ordered GaSe<sub>0.5</sub>S<sub>0.5</sub> (Pm, no. 6); PBEsol+D3(BJ); mean electron effective mass 0.18 electron masses
NbCr<sub>2</sub>W<sub>2</sub> (Cm, no. 8); DFT-r2SCAN; density of states within about 0.4 eV of the Fermi level 0.524 states/eV per atom; energy of mixing from Cr3W2 and Nb3W2 in the C2/m structure 20.07 meV/atom
MgZn<sub>2</sub>Se<sub>2</sub>Te (Imm2, no. 44), (100) facet, 8.3 Å thick film; DFT-HSE06; mean distance to the nearest neighbour 2.475 Å; distance between the film's outermost nuclei 7.052 Å; shortest distance between two atoms 2.402 Å
MgMnTeO<sub>6</sub> (P312, no. 149), neutral native manganese interstitial, supercell size: 27 atoms; DFT-PBEsol (remark: not the ground state); net spin moment of the cell 10 μB; largest spin moment on one atom 2.325 μB